First-principles data

At the r2SCAN ΔSCF on r2SCAN+rVV10 geometries level, a C atom (bonded to 3 H and C; one of 6 alike) of intact adsorbed SiH2(NHtBu)2 on TiSi2(001) (Strukturbericht C54, clean surface) (θ = 0.64 nm⁻²) (remark: not checked against measurements; the thin slab distorts; the surface is metastable, as it has a lower form; at best metastable, as a reacted form is lower) shows an initial-state part of the C 1s shift (relative to C bonded to 3 H and C in gaseous SiH2(NHtBu)2, after adding the adsorbate-free surface's work function) of 0.80 eV.
At the r2SCAN ΔSCF on r2SCAN+rVV10 geometries level, a C atom (in a molecule with no bond to the surface; bonded to O and Co; one of 6 alike) of intact adsorbed dicobalt hexacarbonyl tert-butylacetylene on α-cristobalite SiO2(101) surface with 4.9 single silanol groups per nm² (θ = 0.61 nm⁻²) (remark: not checked against measurements) shows an initial-state part of the C 1s shift (relative to C bonded to O and Co in gaseous CCTBA, a mean over 6 such atoms) of 0.14 eV.
According to r2SCAN ΔSCF on r2SCAN+rVV10 geometries, a C atom (in C8H22N2Si; bonded to 3 C and N; C-C 1.52 to 1.53 Å, C-N 1.54 Å) of reacted SiH2(NHtBu)2 (turned into C8H23N2Si (with H from the slab, on Ru)) on Ru(0001) fully covered with fcc-site H (θ = 0.63 nm⁻²) (remark: not checked against measurements; other products may be lower) has an initial-state part of the C 1s shift (relative to C bonded to N and 3 C in gaseous SiH2(NHtBu)2, after adding the adsorbate-free surface's work function) of 2.43 eV.